DFT results

RPBE on r2SCAN geometries gives titanium in an interstitial position in tantalum hemicarbide (P-3m1) (remark: not checked against measurements; a lower, disordered structure isn't counted) an E_sol(Ti) vs. bulk Ti of 6.75 eV. HSE06 ΔSCF on r2SCAN+rVV10 geometries gives an N atom (bonded to N and O) of intact adsorbed N2O on fluorinated m-HfO2(001) with 7.6 bridging F/nm² (0.95 nm⁻² coverage) (remark: not checked against measurements; one of several forms of this termination; the surface is metastable, as it has a lower form; less sure, as electrons probably drifted into a level that the hole pulls down) a core-level N 1s binding-energy shift (relative to N bonded to N and O in gaseous N2O) of -0.67 eV. DD-r2SCAN predicts that a phosphorus-on-indium antisite defect paired with a substitutional cadmium impurity at the indium site in zinc blende indium phosphide (energetically preferred configuration in each charge state) has a lowest eigenvalue of the elastic dipole tensor in charge state 0 (positive for lattice expansion) of -8.4 eV, a median of the three elastic dipole tensor eigenvalues for the defect with charge 0 (positive when the crystal tends to expand) of -7.5 eV and an elastic dipole tensor, max. principal value (q = 0, > 0 for expansion) of 0.7 eV. DD-PBE0 on HSE06 geometries predicts that a nitrogen vacancy paired with a substitutional yttrium impurity at the aluminum site in wurtzite aluminum nitride (q = -2, S = 1/2, approximate Cs symmetry) has a spin population summed over all Al atoms of 0.50 electrons, a spin population summed over all N atoms of 0.24 electrons and a spin population summed over all Y atoms of 0.26 electrons. rev-vdW-DF2 gives a single W atom adsorbed on the Cl-passivated Si(100)-2×1 surface with one Cl per dimer atom (surface reactions not excluded) (remark: the same calculation in r2SCAN+rVV10 missed its lab check; an atom lies within the surface; it reacts with the surface, and a lower structure may well be missing) an energy released on adsorbing a free atom from vacuum (positive if exothermic) of 5.51 eV. HSE06-D3(BJ)//r2SCAN+rVV10 predicts that the reaction O-H* + O-BH2* → (O)2BH* + H2 (later ligand exchange; following O-H* + BH3 → O-BH2* + H2; the grafted B is bonded to one O and one OH of the surface) on a-SiO2 slab with a surface OH concentration of 4.1 per nm² (1.45 nm² surface cell) (remark: one patch of a glass that a learned potential made) has a calculated electronic gap of the thin slab model with its surface states prior to the reaction step of 6.57 eV, a pre-reaction HOMO level of the slab relative to E_vac of -8.28 eV, an E_LUMO − E_vac of the slab before reaction of -1.71 eV, a calculated energy gap of the thin slab including surface states at the reaction's saddle point of 6.37 eV, a calculated band gap of the thin slab after the reaction step (surface states included, any gas-phase product removed) of 7.44 eV and a vacuum-aligned highest occupied eigenvalue of the slab in the final state without any gas-phase product of -9.00 eV. DFT-r2SCAN gives an O atom (bonded to 2 In and 1 Zn; to 3 In and 1 Zn without the defect; 2.23 Å from the defect) at an O vacancy (charge +2; the missing O was bonded to 3 In; nearest metals In at 2.4 Å, In at 2.5 Å, In at 3.0 Å, Zn at 3.1 Å and In at 3.2 Å) in amorphous 3:1:1 indium-gallium-zinc oxide (remark: not checked against measurements; a learned potential made the glass; without the cell's charged background, about 0.2 eV higher per unit of positive charge; with the core hole its sign may differ) a ΔEB(O 1s, initial state) with respect to the pristine-film O average of 0.11 eV and an initial-state O 1s core-level binding energy shift relative to the same atom in the defect-free structure of 0.36 eV. DFT-r2SCAN predicts that C on S's site next to Se on S's site in 2H-MoS2 (P63/mmc) (2H polytype, at the measured lattice, charge 0, C3v symmetry) has an interatomic distance d_C–Mo from the defect C, averaged over 3 adjacent Mo atoms of 2.014 Å and a net integrated spin magnetization of 0 μ_B. DD-RSH-CAM + a hydrogenic model with r2SCAN's band mass predicts that silver in an interstitial position in CdI2-type hafnium disulfide (remark: a lower state may be missing; less sure for a partly filled d or f shell; this method missed its lab check) has an E(+/0) - E_VBM of 2.04 eV and an E_CBM - E(+/0) of 0.02 eV. rev-vdW-DF2 gives the reaction Al(C2H5)* + H* → Al* + C2H6* on Al/Cu-terminated θ-CuAl2(101) (remark: this method puts whole depositions too far uphill) a ΔrE for separately adsorbed species of -0.12 eV. PBEsol ΔSCF on r2SCAN+rVV10 geometries predicts that a C atom (in a molecule with no bond to the surface; bonded to H, 2 C and Ru; one of 8 alike) of intact adsorbed Ru(EtCp)2 on amorphous Si3N4 with NH2 and NH surface densities of 4.3 and 4.3 nm⁻², respectively (0.86 nm⁻² coverage) (remark: its lab check passed, but had no case like this; one small patch, and a learned potential made the glass; the surface is metastable, as it has a lower form) has a BE(C 1s) relative to E_vac of the surface prior to adsorption (single-line experimental calibration) of 289.01 eV. r2SCAN with a full core hole predicts that an O atom (neighbours Zn at 2.07 Å (which has 3 O), Zn at 2.11 Å (5 O), Zn at 2.11 Å (4 O), Zn at 2.14 Å (4 O), In at 2.24 Å (6 O); 2.58 Å from the defect) at an O vacancy (charge 0; the missing O was bonded to 4 Zn; nearest metals Zn at 1.7 Å, Zn at 1.7 Å, Zn at 1.8 Å, Zn at 2.4 Å and Zn at 3.2 Å) in amorphous In-Zn oxide (In:Zn = 1:5) (1 eV broadening, energy scale calibrated to ZnO's measured peak) (remark: not checked against measurements; a learned potential made the glass) has an O K-edge XANES peak height (absolute cross section, peak 1 of 2) of 1.14 Mb and an O K-edge absorption cross section at the 2nd of 2 peaks of 0.85 Mb.